DFT results

Calculations on the nearest metal to an H on metal at an O vacancy holding two H (charge +2) in non-crystalline InGaZnO4 formed by cooling at 270 kelvin per picosecond with r2SCAN ΔSCF (remark: not checked against measurements; a learned potential made the glass; some sites include a lasting rearrangement of the glass) yield a Ga 2p ΔBE spread (1σ over the 5 selected sites that are Ga) of 0.17 eV. Calculations on the nearest metal to an H on metal at an O vacancy holding one H (charge -1; with two electrons trapped on metals) in amorphous In-Ga-Zn-O (In:Ga:Zn = 2:1:1) with LAK ΔSCF on r2SCAN geometries (remark: not checked against measurements; a learned potential made the glass; most sites may ionize in a larger cell; some sites aren't minima in HSE06; some sites include a lasting rearrangement of the glass; most sites are probably less stable than at charge +1) yield a Ga 2p ΔBE spread (1σ over the 6 selected sites that are Ga) of 0.33 eV. With HSE06 ΔSCF on r2SCAN geometries, we obtain for the nearest metal to an H on metal at an O vacancy holding one H (charge +1) in amorphous In-Ga-Zn-O (In:Ga:Zn = 5:1:3) (remark: not checked against measurements; a learned potential made the glass) a Ga 2p ΔBE spread (1σ over the 4 selected sites that are Ga) of 0.28 eV. Calculations on the metal atom (of those within 4 Å) whose 1s level changes most at an O vacancy (charge +2) in Ga2O3 with an amorphous structure with r2SCAN ΔSCF (remark: not checked against measurements; a learned potential made the glass; some sites aren't minima in HSE06; some sites include a lasting rearrangement of the glass) yield a Ga 2p ΔBE spread (1σ over the 16 selected sites that are Ga) of 0.45 eV.